barium molybdenum oxide BaMoO₄ [I4₁/amd, no. 141]; r2SCAN meta-GGA; electron effective mass in the ab plane: 1.2 mₑ; electron effective mass m_e* along the c direction: 1.2 mₑ